Calculated properties

Q: What does rev-vdW-DF2 give for a parallel heterobilayer of ZrS2 on GaSe with AbbA CaB stacking (stacking written from the bottom layer up, anion sites capitalized, lattice mismatch fully accommodated by strain) (remark: not checked against measurements; sensitive to the choice of valence shells)?
A: The E − E(AbbA BcA) is 14.96 meV per unit cell and the interlayer gap Δz between the interfacial atomic planes is 3.143 Å.